## (110) surface of tungsten, initially bare, with 4.7 oxygen atoms added per square nanometer, recoil ejection of WO2 from the surface, kick along the outward normal to the group WO2 as a whole with ligands that it shared with its neighbours, which has 10 W-W and 4 O-W bonds to the surface and whose W lies 1.15 Å below the highest atom, 0.85 nm² cell at 0 K
r²SCAN molecular dynamics results
remark: not checked against measurements
estimated outward translational energy of the desorbed W atom after a recoil of 14.04 eV: 0.13 eV
estimated outward translational energy of the desorbed W atom after a recoil of 14.29 eV: 0.56 eV
estimated outward translational energy of the desorbed W atom after a recoil of 15.34 eV: 1.91 eV
estimated outward translational energy of the desorbed W atom after a recoil of 23.57 eV: 8.60 eV